Simulation summary

Formula & Space group & Case & Method & Result \\
\hline
Mo1 Nb4 Ta4 & - & thin film exposing the (110) face, thickness ≈ 14 Å, indices referred to the ordered cell, V substituted for the outermost Nb & r²SCAN & electronic density of states near the Fermi level (within about 0.2 eV) 1.402 states/eV per atom \\
RhPt5 & - & (100) film, about 10 Å thick, with Ni for the outermost Pt & r²SCAN & electronic density of states near the Fermi level (within about 0.2 eV) 1.028 states/eV per atom; spin polarisation in the vicinity of the Fermi level -36.90 %; largest on-site spin moment 1.221 Bohr magnetons \\
(001) Au1 Sb1 Sn4 surface & C2/c & film thickness 5.9 Å & HISS & electronic density of states near the Fermi level (within about 0.2 eV) 0.296 states/eV per atom \\
Fe3Co2 & P4/mmm & (110) surface, 7.9 Å film & r2SCAN+rVV10 & electronic density of states near the Fermi level (within about 0.2 eV) 0.514 states/eV per atom; spin polarisation in the vicinity of the Fermi level -50.92 %; largest on-site spin moment 3.147 Bohr magnetons \\
(100) B2 C1 Rh2 Th1 surface & I4/mmm & film thickness 5.8 Å & r²SCAN & electronic density of states near the Fermi level (within about 0.2 eV) 0.490 states/eV per atom \\
(112̄0) ordered In₀.₈Ga₀.₂Te₀.₆Se₀.₄ surface & R3̄m & film thickness 4.2 Å & r²SCAN & electronic density of states near the Fermi level (within about 0.2 eV) 0.139 states/eV per atom \\
Ag1 Au1 In1 Y1 & F4̄3m & - & LDA & electronic density of states near the Fermi level (within about 0.2 eV) 0.382 states/eV per atom; average v_F 7.460 10⁵ m/s \\
Au2Sb & P63/mmc & - & TM & electronic density of states near the Fermi level (within about 0.2 eV) 0.348 states/eV per atom \\
(110) Ru1 Zn1 Zr2 surface & P4/mmm & film thickness 6.9 Å & HISS & electronic density of states near the Fermi level (within about 0.2 eV) 0.525 states/eV per atom \\
(010) B2 Gd1 Ru2 surface & Fddd & film thickness 4.4 Å & r²SCAN & electronic density of states near the Fermi level (within about 0.2 eV) 0.663 states/eV per atom; spin polarisation in the vicinity of the Fermi level -0.74 %; largest on-site spin moment 6.829 Bohr magnetons \\
(110) Ag1 Ba4 Mg3 surface & P4/mmm & film thickness 5.9 Å & r²SCAN & electronic density of states near the Fermi level (within about 0.2 eV) 1.028 states/eV per atom \\
Au1 Pd1 Sb1 Sn1 & - & thin film exposing the (112̄0) face, ~8 Å thick, outermost Sn replaced by In & optB88-vdW & electronic density of states near the Fermi level (within about 0.2 eV) 0.506 states/eV per atom \\